{"formula": "ullmannite NiSbS", "case": "DFT-r2SCAN optimised crystal structure", "xc": "r2SCAN + SOC", "product of bulk resistivity and electron mean free path, ρ₀λ, for constant mean free path [×10⁻¹⁶ Ω m²]": 28.8}
{"formula": "single gas-phase pair of neutral Ga and In atoms", "case": "lowest-energy state found, with respect to the isolated atoms", "xc": "scalar-relativistic ωB97M-V", "remark": "not checked against measurements", "potential energy of interaction with the atoms 0.7 Å apart [eV]": 708.4, "potential energy of interaction with the atoms 0.8 Å apart [eV]": 437.7, "potential energy of interaction with the atoms 0.9 Å apart [eV]": 277.2, "potential energy of interaction with the atoms 1 Å apart [eV]": 173.4, "potential energy of interaction with the atoms 1.1 Å apart [eV]": 108.2, "potential energy of interaction with the atoms 1.2 Å apart [eV]": 68.28}